Calculated properties

Within r2SCAN+rVV10, the reaction O-H* + O-SiH(NMe2)2* → (O)2SiH(NMe2)* + HNMe2 (later ligand exchange; following O-H* + SiH(NMe2)3 → O-SiH(NMe2)2* + HNMe2; the grafted Si is bonded to one O of the surface) on OH-terminated amorphous InGaZnO₄ (6.9 OH/nm²) (A = 1.16 nm² per surface cell) (remark: not checked against measurements; one patch of a glass that a learned potential made) is found to have an overall reaction energy to separated products, best site found of 0.23 eV. Within r2SCAN-D4/SMD//B3LYP-D4, the aqueous reaction H4F2O3Si3 (SMILES F[Si]1(F)O[SiH2]O[SiH2]O1) + H2O → SiF2(OH)(OSiH2OSiH2OH) (undissociated solutes at 1 mol L⁻¹ in pure water, no explicit solvent molecules) (remark: checked against only a few measurements) is found to have a reaction free energy at 25 °C of -1.8 kJ mol⁻¹. Within r2SCAN+rVV10//rev-vdW-DF2, the decomposition NH₂* → NH* + H* over Ni-terminated δ-Ni₂Si(100), indexed with b < a < c (remark: the same calculation in rev-vdW-DF2 missed its lab check) is found to have an activation barrier relative to the adsorbed reactant of 1.62 eV. the elementary step CCN* → C2* + N* at the Ni/Si-terminated (111) surface of NiSi was studied in rev-vdW-DF2, where its d(C–N) at the transition state for the bond being cleaved equals 2.18 angstrom, its ν_imag of the transition state (magnitude, slab frozen) equals 271 cm⁻¹, its Bader charge on the adsorbate in the transition state (net) equals -3.35 e and its ZPE correction to the forward barrier equals -0.07 eV. Within PBEsol, SnSr (Cmcm) (geometry optimized at the r²SCAN level, axis convention c < a < b) is found to have an a-axis ρ₀λ figure of merit in the constant-mean-free-path approximation of 36.5 ×10⁻¹⁶ Ω m², a ρλ along the b axis at constant λ of 60.9 ×10⁻¹⁶ Ω m², a product of bulk resistivity and electron mean free path for current along c, with constant mean free path of 22.7 ×10⁻¹⁶ Ω m² and a ratio λ/⟨σ⟩ of mean free path to direction-averaged conductivity (constant λ) of 34.1 ×10⁻¹⁶ Ω m². Within ωB97M(2)//PBE0-D3(BJ), the gas-phase reaction BiH2Br → BiH + HBr (remark: not checked against measurements; spin-orbit coupling is treated only roughly) is found to have a 298 K reaction enthalpy of 92.3 kJ mol⁻¹. An O atom (bonded to 1 In and 3 Zn; 3.41 Å from the defect) at an O vacancy (charge 0; the missing O was bonded to 1 Ga and 2 Zn; nearest metals Ga at 1.6 Å, Zn at 1.7 Å, Zn at 1.7 Å, Zn at 3.0 Å and Zn at 3.2 Å) in amorphous InGaZnO_x (In/Ga/Zn molar ratio 5/1/3) was studied in r²SCAN (remark: such values missed their lab check; a learned potential made the glass), where its ¹⁷O QCC (C_Q) equals -4.68 MHz and its EFG asymmetry parameter η equals 0.78. Within scalar-relativistic r2SCAN, a single gas-phase pair of neutral Cr and Sr atoms (lowest-energy state found, classical scattering from the repulsive branch, Sr incident on Cr at rest, as a function of laboratory energy) (remark: not checked against measurements) is found to have a Sn(E = 269 eV) of 491 eV Å², a Sn(E = 806 eV) of 913 eV Å², a Sn(E = 2685 eV) of 1640 eV Å² and a Sn(E = 8055 eV) of 2450 eV Å². Within transition-state theory on optB88-vdW//r2SCAN+rVV10, the reaction Ru(tmm)(CO)3 → Ru(tmm)(CO)3* (between the inhibitors; Ru(tmm)(CO)3 = tricarbonyl(trimethylenemethane)ruthenium) at a full inhibitor layer of 1,2,4-triazole (bound by triazole → C2H3N3*; 3.8 per nm²), less one molecule per cell, on bare Ru(0001) (1.57 nm² cell, gas at 10 Pa) (remark: not checked against measurements; from a constrained structure, not a true saddle; the inhibitors move aside, over an unknown barrier; the top may be a constrained point on the way into the layer; with estimated vibrations) is found to have a log10 of the rate constant from the adsorbed state in s⁻¹ at 250 °C of 8.7. the gas-phase dissociative electron attachment e⁻ + TiCl4(OMe2) → TiCl4⁻ + Me2O was studied in B2GP-PLYP-D3(BJ)//ωB97X-D3(BJ) (remark: not checked against measurements), where its minimum energy thermochemically required for the reaction at 0 K equals -2.20 eV. Within r2SCAN+rVV10, Sr/Ta co-substituted anatase TiO₂ with 1 Sr and 2 Ta on the Ti sublattice per 8 f.u. (most favorable arrangement found, P1 symmetry, no external stress) (remark: not checked against measurements) is found to have a theoretical band-gap energy of 2.56 eV. the decomposition of Si₂H₆* into SiH₃SiH₂* and H* over Si/Ti-terminated TiSi₂(131) in the C54 phase (lattice constants ordered a < b < c) was studied in optB88-vdW//rev-vdW-DF2 (remark: not checked against measurements; an adsorbate has partly split), where its surface reaction energy ΔE, each adsorbate in its own cell equals -0.45 eV. Within r2SCAN+rVV10//rev-vdW-DF2, the reaction Al(CH₃CH(CH₂)CH₃)F₂* → AlF₂* + CH₃CH(CH₂)CH₃* on Al/Ni-terminated NiAl(110) (remark: this method puts whole depositions too far uphill) is found to have a surface reaction energy ΔE, each adsorbate in its own cell of 0.63 eV. An O atom (bonded to 1 Si at 1.59 Å and 1 Hf at 2.01 Å with an angle of 142°; 1.3 Å from the defect's centre; 0.4 Å into the amorphous SiO2 from the interface) at an O vacancy (charge +2; 0.2 Å into the monoclinic HfO2 from the interface) in a stack of m-HfO₂(001)/a-SiO₂ heterostructure was studied in PBEsol ΔSCF on HSE06 geometries (remark: atoms' shifts narrowly missed their lab check; one small model of the interface; includes a wider rearrangement of the stack; atoms move off their sites; the defect has rebonded away from its first site; not converged with the cell's size; includes this model's interface dipole), where its ΔBE of O 1s (reference: mean line inside monoclinic HfO₂, defect absent) equals 0.81 eV, its initial-state contribution to the O 1s core-level shift relative to the average line inside defect-free monoclinic HfO₂ equals 0.06 eV and its O 1s final-state shift relative to the mean line of the defect-free monoclinic HfO₂ interior equals 0.75 eV. A Hf-site vacancy complexed with the H interstitial in monoclinic HfO₂ (P2₁/c) (most favourable atomic arrangement for each defect charge) was studied in HSE06 (remark: not checked against measurements), where its ΔE^f (q = -3, EF = Ev, hydrostatic, ΔV/V0 = -1.5%) equals 144 meV, its ΔE^f (q = -3, EF = Ev, hydrostatic, ΔV/V0 = +1.5%) equals -120 meV, its strain-induced shift in formation energy under -2% in-plane biaxial strain on (001), q = -3, EF = E_VBM equals 375 meV, its strain-induced shift in formation energy under +2% in-plane biaxial strain on (001), q = -3, EF = E_VBM equals -361 meV, its change in defect formation energy at -1% strain under uniaxial stress along [100], charge state -3, Fermi level at the VBM equals 152 meV and its change in defect formation energy at +1% strain under uniaxial stress along [100], charge state -3, Fermi level at the VBM equals -158 meV. Within ωB97X-D3(BJ), gaseous GaMe2(AsH3)⁻ (singlet, anion of: (arsine)dimethylgallium) is found to have a charge on the Ga atom from Hirshfeld population analysis (HPA) of -0.14 e, a charge per CH3 ligand (Hirshfeld) of -0.38 e and a Hirshfeld charge on the arsine ligand of -0.11 e. Within ωB97M-V/SMD//B3LYP-D4, Al-O bond scission in Al(OH)₂(H₂O)-OSi(OH)₃ (Al silicate cluster model) by H₂O₂ in water without O-O bond cleavage (3 additional explicit water molecules, 1 M etchant, pathway in which the metal first binds the incoming group) (remark: this method missed its lab check; includes the metal's uptake of water; the metal may hold too few waters; forms with a further bridge, which can be much lower, were left out) is found to have an electronic energy of the third intermediate relative to the separated reactants (with the bond whole and a new group other than water on the metal) of -40.1 kJ/mol, a ΔE_elec of TS4 (Al–O cleavage) vs. separated reactants of -28.4 kJ mol⁻¹ and a ΔE_elec of the product complex vs. separated reactants of -43.5 kJ mol⁻¹. L12 Ir₃Ta (Pm-3m) was studied in r2SCAN+SOC (remark: not checked against measurements), where its ρ₀ × λ, isotropic constant electron mean free path equals 14.5 ×10⁻¹⁶ Ω m². gaseous In(MeCp)Me2 (name: dimethyl(methylcyclopentadienyl)indium) was studied in binary-encounter-Bethe (BEB) theory on Hartree-Fock orbitals with an ωB97M-V threshold (remark: not checked against measurements), where its total ionisation cross section σ_ion for 50 eV electrons equals 22.7 Å², its total ionisation cross section σ_ion for 70 eV electrons equals 23.9 Å², its total ionisation cross section σ_ion for 100 eV electrons equals 23.2 Å², its total ionisation cross section σ_ion for 200 eV electrons equals 18.5 Å², its total ionisation cross section σ_ion for 500 eV electrons equals 10.9 Å² and its total ionisation cross section σ_ion for 1000 eV electrons equals 6.65 Å². the aqueous cleavage of the Si-O bond of SiH-O at a corner of the cage Si4O6, whose other corners bear H (a cluster model of hydrogen silsesquioxane) by water (helped by H3PO4) (3 additional explicit water molecules, 1 M etchant, associative mechanism) was studied in LC-ωPBE-D3(BJ)/SMD//B3LYP-D4 (remark: this method missed its lab check; a lower path may exist), where its Gibbs energy of activation at 25 °C taken as the largest increase from the reactants or any preceding minimum equals 54.2 kJ mol⁻¹ and its decadic logarithm of the Eyring–Polanyi rate per bond in s⁻¹ at 25 °C with etchant at 1 mol dm⁻³ equals 3.3. Interstitial Mn in beta-Ga2O3 (C2/m) (in the lowest form on its migration path) was studied in r²SCAN (remark: a rival form or path lies close; the supercell may bias an open shell's anisotropy; not checked against measurements), where its lowest eigenvalue of the elastic dipole tensor in charge state +2, with the Fermi level at the VBM (positive for lattice expansion) equals 11.6 eV, its middle eigenvalue of the elastic dipole tensor, charge state +2, EF at the valence band maximum (positive for lattice expansion) equals 19.3 eV and its maximum eigenvalue of the elastic dipole tensor Pij for q = +2 and EF = E_VBM (positive = expansive) equals 27.4 eV. HfI4 adsorbed on hydroxylated monoclinic ZrO₂ (-111) surface with a bridging OH density of 4.5 nm⁻² (A = 1.33 nm², P = 10 Pa) was studied in transition-state theory on rev-vdW-DF2//r2SCAN+rVV10 (remark: not checked against measurements; includes a rearrangement of the surface), where its common logarithm of the fraction of sites occupied by the intact molecule at equilibrium at 250 °C, disregarding reactions equals 0.0. Within PBEsol, AuCa₃ (Pnma) (geometry optimized at the r²SCAN level, axis convention c < a < b) is found to have an a-axis ρ₀λ figure of merit in the constant-mean-free-path approximation of 28.3 ×10⁻¹⁶ Ω m², a ρλ along the b axis at constant λ of 19.7 ×10⁻¹⁶ Ω m², a product of bulk resistivity and electron mean free path for current along c, with constant mean free path of 24.6 ×10⁻¹⁶ Ω m² and a ratio λ/⟨σ⟩ of mean free path to direction-averaged conductivity (constant λ) of 23.7 ×10⁻¹⁶ Ω m². wurtzite Al0.75Sc0.25N with B on 8.33% of the cation sites (stress-free, one quasi-random Al32Sc12B4N48 cell, lowest unconstrained path found for polarization reversal in 48 formula units) was studied in HSE06 on r2SCAN+rVV10 geometries, where its theoretical band-gap energy (at the transition state) equals 3.80 eV.